Crystal, Space group, Functional, Result
BaCa2Mg3, P4/mmm, r²SCAN, interband imaginary permittivity ε″ at 0.5 eV 67; interband imaginary permittivity ε″ at 0.75 eV 26; interband imaginary permittivity ε″ at 1 eV 13; interband imaginary permittivity ε″ at 1.25 eV 12; interband imaginary permittivity ε″ at 1.5 eV 11; interband imaginary permittivity ε″ at 2 eV 12
Li2Ba2AsP, P-6m2, r2SCAN + SOC, energy separation between the VBM and the split-off band 0.19 eV; valence-band spin splitting Δv 0.00 meV; spin splitting ΔCB 0.00 meV
Au₉Ag₃Sr, C2/m, r²SCAN, electric field gradient Vzz at Sr 0.51 ×10²¹ V/m²; EFG asymmetry parameter η at the Sr site 0.37; abs(CQ) for Sr 3.74 MHz; highest-frequency Sr NQR line 0.617 MHz
Mg2Cu3P, P63/mmc, r²SCAN, interband imaginary permittivity ε″ at 3 eV 19; interband imaginary permittivity ε″ at 5 eV 6.5
NpRb₂O₄, I4/mmm, r²SCAN, magnetization M 0.00 μB/atom
BaSrAuGe3, Fmmm, r²SCAN, Ba 5d PDOS at EF (states/eV/Ba atom) 0.28; Sr 4d PDOS at EF (states/eV/Sr atom) 0.14; Au 5d PDOS at EF (states/eV/Au atom) 0.024; Ge 4s PDOS at EF (states/eV/Ge atom) 0.009; Ge 4p PDOS at EF (states/eV/Ge atom) 0.15
AlNiGd₃S₇, P6₃, r2SCAN shifted to the HSE06 gap, refractive index in the long-wavelength limit 2.48; optical dielectric constant 6.15; 589 nm refractive index 2.61; long-wavelength Δn 0.025; birefringence at a wavelength of 589 nm 0.049; Abbe coefficient 13
Co₃V₂Si, P6₃/mmc, r²SCAN, ΔEf -0.29 eV atom⁻¹
ReLaSrN₄, P2₁/m, r²SCAN, Re–N nearest-neighbor distance 1.80 Å; La–N nearest-neighbor distance 2.47 Å; Sr–N nearest-neighbor distance 2.66 Å
Rb₃OBr, Pnma, r2SCAN+rVV10, average electron effective mass 0.38 m0
PdNi₃TiZr₂As₄, Pm, r²SCAN, volume per atom 16.1 Å^3/atom
AuDyGe, P6₃mc, r²SCAN, shear modulus μ 50.9 GPa; Young's modulus of elasticity 131 GPa; Poisson coefficient 0.29; crystallographic density Dx 11.5 g/cm³; K 100 GPa; universal anisotropy 0.26
gallia, Ia-3, r2SCAN shifted to the HSE06 gap, "direct absorption edge (α = 10 μm⁻¹) 5.48 eV; linear absorption coefficient (direct transitions, 589 nm) 0.00 per μm; limiting efficiency of a 0.5-micrometre-thick solar cell based on the direct absorption spectrum 0.0 %"
VTiCsBr₆, C2, r2SCAN+U+rVV10, average electron effective mass 30.00 m0
KMoO₆I, P2₁/c, r²SCAN, abs(CQ) for Mo 3.48 MHz; highest-frequency Mo NQR line 1.03 MHz; electric field gradient Vzz at I -55.8 ×10²¹ V/m²; EFG asymmetry parameter η at the I site 0.25; abs(CQ) for I 927 MHz; highest-frequency I NQR line 275 MHz
calcium monophosphide, P-62m, r2SCAN shifted to the HSE06 gap, "calculated absorption edge offset above Eg 0.85 eV; direct absorption edge (α = 10 μm⁻¹) 2.47 eV; linear absorption coefficient (direct transitions, 589 nm) 1.7 per μm; limiting efficiency of a 0.5-micrometre-thick solar cell based on the direct absorption spectrum 10.8 %"